| Crystal | Space group | Case | Functional | Remark | Net magnetic moment [μB/atom] |
|---|---|---|---|---|---|
| K2CrOCl5 | Cm | - | GGA-PBEsol | - | 0.11 |
| NiPt2Fe | Cmmm, orthorhombic | - | PBEsol+SOC | - | 1.17 |
| RhPdFeGe | F-43m, cubic | - | HISS | doubtful: the run may have ended in a false, metastable or unconverged electronic or spin state | 0.97 |
| Sn2CoI6 | C2/m, monoclinic | same cell size and shape as CoPb2I6 | r²SCAN+rVV10 | - | 0.33 |
| Ni2Ag4Ti2B | I4/mmm, tetragonal | - | PBEsol+SOC | - | 0.39 |
| V3FeO6 | R3 | - | r²SCAN | - | 0.93 |
| α-oxygen (O) | - | at 1.5 GPa | rev-vdW-DF2 | - | 1.00 |
| CoRuZrSc | F-43m, cubic | same cell size and shape as ScZrRuIr | HSE | - | 0.15 |
| RuCo2Si2 | I4/mmm, tetragonal | (001) in-plane biaxial strain of +2% | r²SCAN+rVV10 | - | 0.37 |
| HfNi3Zn4 | I4/mmm | on the lattice of HfTi3Zn4 | LDA | - | 0.00 |
| MnCo | Pm-3m, cubic | - | LDA (VWN) | - | 1.99 |
| Cu3Ti | Pm-3m, cubic | same cell size and shape as TiPd3 | r²SCAN | - | 0.45 |
| VBa3Se5 | I4/mcm, tetragonal | - | LDA | - | 0.11 |
| NiLiO2 | P21/c, monoclinic | - | r²SCAN | - | 0.25 |
| Ag8Re | I4/mmm, tetragonal | same cell size and shape as RePt8 | GGA-PBEsol | - | 0.14 |
| SnMnF6 | P-1, triclinic | - | r²SCAN | - | 0.00 |
| tetragonal copper nitroprusside (CuFeC5N6O) | - | - | r²SCAN | - | 0.07 |
| Cu2NiCo2La | Cccm, orthorhombic | - | r²SCAN | - | 0.55 |
| GaFe7 | I4/mmm, tetragonal | (110) in-plane biaxial strain of +3% | r²SCAN | - | 2.27 |
| NiCr2In3O6 | C2/m, monoclinic | - | vdW-DF-cx+U | not the ground state | 0.60 |
| CsCl-type MnNi | - | +1.5% uniaxial strain parallel to [111] | GGA-PBEsol | - | 2.15 |
| Tl2VF4 | I4/mmm, tetragonal | (001) in-plane biaxial strain of +0.8% | rMS-RPBEl | - | 0.43 |
| AuTi3N | Pm-3m, cubic | (001) in-plane biaxial strain of +3% | r²SCAN+SOC | - | 0.22 |
| AgCuAsO4 | I-4 | - | r²SCAN-L | - | 0.14 |
| Mn3Si | Pm-3m | on the lattice of Mn3Ge | HSE | - | 3.20 |
| VNbBr6 | I4/mmm, tetragonal | - | BLYP | - | 0.00 |
| orthorhombic CuGeO3 | - | (001) in-plane biaxial strain of -0.5% | PBEsol+SOC | not the ground state | 0.20 |
| Al2SnFe3 | P4/mmm, tetragonal | same cell size and shape as Fe3GaAl2 | LDA | - | 0.17 |
| FeMnSi8 | Cmmm, orthorhombic | - | HSE | doubtful | 0.10 |
| Sn2Co2Ni | P-6m2, hexagonal | - | r²SCAN | not the ground state | 0.55 |
| NiRu | Pm-3m | on the lattice of NiMn | AM05 | - | 0.00 |
| CrBa2SbO6 | Fm-3m, cubic | (111) in-plane biaxial strain of -0.75% | HSE | - | 0.30 |